First-principles data

Q: What does r2SCAN with a full core hole give for an O atom (neighbours Zn at 1.90 Å (which has 4 O), Zn at 1.93 Å (5 O), In at 2.05 Å (5 O)) in am-InGaZnO4 (defect-free, melt-quenched sample 3, broadened by 1 eV, energy scale aligned to the experimental peak of ZnO) (remark: not checked against measurements; a learned potential made the glass)?
A: The O K-edge absorption cross section at the 1st of 4 peaks is 0.88 Mb, the σ_abs at O K-edge peak 2 of 4 is 0.81 Mb, the photoabsorption cross-section σ at the 3rd of 4 O K-edge peaks is 0.49 Mb and the maximum cross-section of the 4th of 4 peaks in the O K-edge absorption spectrum is 0.48 Mb.